DFT results

Mo$_3$Re$_5$ (No. 123) by DFT (LDA) → ΔH$_f$ 0.16 eV per atom
Sc4Sb2PTe (P4/mmm) by hybrid DFT (HSE06) → ΔH$_f$ -1.25 eV per atom
TiNb$_2$Ru$_4$Al (No. 160), R3m ordering, 25% unlike pairs by SevenNet-l3i5 (machine-learned potential) → bulk modulus K 240 GPa
In5AlP2As4 (P4mm), +2% uniaxial strain along [110] by hybrid DFT (HSE06) → average DOS within approximately ±0.4 eV of the Fermi level 0.354 states/eV per atom